[r²SCAN+rVV10//rev-vdW-DF2] conversion of adsorbed CH2CHCHCHO and adsorbed oxygen into adsorbed CH2CHCHCO and adsorbed OH on Rh(111) (remark: not checked against measurements; the slab's lower magnetic state isn't used): energy of reaction with all species adsorbed separately = -0.08 eV
[transition-state theory with Eckart tunneling on r²SCAN-D4//ωB97X-D3(BJ)] gas-phase reaction RuCp2 + Si(NH2)4 → Ru(NHSi(NH2)3)Cp + CpH, second reactant: a molecular model of an amino group; surface modeled: silicon nitride (remark: not checked against measurements; another of the model's groups binds in the highest saddle, which may lie too low): log10 of the high-pressure-limit rate constant (cm³ molecule⁻¹ s⁻¹) at 100 °C = -38.4, log10 of the high-pressure-limit rate constant (cm³ molecule⁻¹ s⁻¹) at 200 °C = -33.4, log10 of the high-pressure-limit rate constant (cm³ molecule⁻¹ s⁻¹) at 300 °C = -30.1, log10 of the high-pressure-limit rate constant (cm³ molecule⁻¹ s⁻¹) at 400 °C = -27.8
[RPBE on rescaled r²SCAN geometries] TiSi2 (#70), V_Ti–N complex, N next to 2 Si (remark: not checked against measurements): ZPE-uncorrected E_bind(N_i–vacancy) with attraction taken as positive = 0.65 eV, trapping energy of interstitial nitrogen at the vacancy (positive if trapping is favourable, including r2SCAN zero-point energy) = 0.66 eV
[DFT-LDA] SrTiO3 perovskite, (110) film clamped to the lattice of SrNbO3, space group Cc, pseudocubic axes a ≤ b (remark: not checked against measurements; the cell is polar, so this may be a frozen ferroelectric's response; its symmetry isn't settled; omits the quantum motion that keeps real SrTiO3 non-polar): ionic polarization calculated from formal charges = 24.2 μC/cm²
[r2SCAN meta-GGA] amorphous InGaZnO4 with a low mass density of 5.53 g cm⁻³, O atom (bonded to 1 In and 2 Zn; 2.83 Å from the defect) at interstitial H (charge -1; as H on metal; nearest metals Zn at 1.6 Å, Zn at 1.7 Å, In at 2.3 Å, Ga at 3.3 Å and Zn at 3.5 Å) (remark: such values missed their lab check; a learned potential made the glass; usually not the lowest form at this charge): C_Q (e²qQ/h) of ¹⁷O = 4.33 MHz, EFG asymmetry parameter η = 0.82
[r²SCAN-D4//ωB97X-D3(BJ)] gas-phase dissociative electron attachment e⁻ + SnMe(CF3) → SnMe + CF3⁻ (remark: not checked against measurements): 0 K thermochemical limit for the reaction = 0.78 eV
[RPBE//r²SCAN+rVV10] uncovered (010) face of NiSi in the Pnma axis convention where b is the smallest lattice constant, etch step HBr(g) → Br (on 2 Ni and 1 Si) + H (on 1 Si) (HBr breaking its H-Br bond), 1.13 nm² cell (remark: not checked against measurements; the surface is metastable, as it has a lower form): adsorption energy of the unreacted molecule (negative = exothermic) = 0.10 eV, reaction energy referenced to the separated reactants = -1.23 eV
[r²SCAN+rVV10//rev-vdW-DF2] Ni(PF3)4(g) + 2 SiH2Cl2(g) → NiSi2(s) + 4 PF3(g) + 4 HCl(g) (remark: this method missed its lab check, putting depositions too far uphill): electronic reaction energy ΔEr = 4.54 eV, ΔrG at 200 °C, pi = 1 bar for every gas = 0.87 eV, ΔrG at 300 °C, pi = 1 bar for every gas = 0.17 eV, ΔrG at 400 °C, pi = 1 bar for every gas = -0.51 eV